Computed values

compound; space group; theory; remark; ΔE_f [eV per atom]
Cs2TcBr4I2; I4/mmm; r2SCAN+SOC; doubtful: it includes the strain energy of another functional's geometry; -1.21
Bi2SnBa2; C2/m, no. 12; DFT (r2SCAN); -; -0.84